DFT results

crystal  case  method  remark  result
the gas-phase reaction CrO2Et2 → CrO2Et + Et  -  r²SCAN-D4//PBE0-D3(BJ)  -  enthalpy of bond dissociation at 298 K 192.1 kJ mol⁻¹
gas-phase reaction Rh(iPr-amd)(CO)2 → Rh(iPr-amd)(CO) + CO  iPr-amd: N,N'-diisopropylacetamidinato  PBE0-D3(BJ)  not checked against measurements  enthalpy of bond dissociation at 298 K 228.6 kJ mol⁻¹; reaction entropy at a temperature of 298 K and a pressure of 1 bar 156 J/(mol K)
the gas-phase reaction SiCl(OiPr)3 → Si(OiPr)3 + Cl  -  ωB97M(2)//PBE0-D3(BJ)  -  enthalpy of bond dissociation at 298 K 508.8 kJ mol⁻¹
gas-phase reaction ZnMe(OPh) → ZnMe + OPh  -  ωB97M-V//PBE0-D3(BJ)  not checked against measurements  enthalpy of bond dissociation at 298 K 310.1 kJ mol⁻¹; Gibbs free energy of reaction at 298 K and 1 bar 264 kJ mol⁻¹; Gibbs free energy of reaction at 500 K and 1 bar 230 kJ mol⁻¹; Gibbs free energy of reaction at 700 K and 1 bar 196 kJ mol⁻¹